Calculations on orthorhombic TaNb<sub>3</sub>C<sub>4</sub> [Pmm2] with PBEsol yield a lattice parameter along the a axis of 3.120 Å, a b-axis length of 10.67 Å, a length of lattice vector c of 5.407 Å, a density ρ of 9.364 g/cm^3, a mean nearest-neighbor separation of 2.210 Å and a min. Nb–1NN distance of 2.181 Å. Calculations on In4SbAs3 [P-43m] with r2SCAN yield a lattice parameter along the a axis of 6.226 Å, a density ρ of 5.544 g/cm^3 and a mean nearest-neighbor separation of 2.682 Å. Calculations on MoVS4 [P-6m2] (at 0.5 GPa) with rev-vdW-DF2 yield a lattice parameter along the a axis of 3.159 Å, a length of lattice vector c of 11.98 Å, a density ρ of 4.414 g/cm^3, a mean nearest-neighbor separation of 2.377 Å, a min. Mo–1NN distance of 2.405 Å and a first-shell Mo bond distance (max.) of 2.405 Å. Calculations on orthorhombic Sr<sub>2</sub>CrZn<sub>4</sub>Ge [Cmcm] with PBE yield a lattice parameter along the a axis of 4.580 Å, a b-axis length of 16.65 Å and a length of lattice vector c of 9.309 Å.